Calculated properties

1. reduced-density amorphous InGaZnO4 (ρ = 4.75 g cm⁻³), O atom (bonded to 3 In and 1 Ga; 3.02 Å from the defect) at interstitial H (charge +1; as a hydroxyl; nearest metals Zn at 2.5 Å, Ga at 2.6 Å, Zn at 2.6 Å, In at 2.6 Å and In at 2.8 Å): DFT-r2SCAN (remark: such values missed their lab check; a learned potential made the glass) quadrupole coupling C_Q of ¹⁷O -3.10 MHz, field-gradient asymmetry η 0.67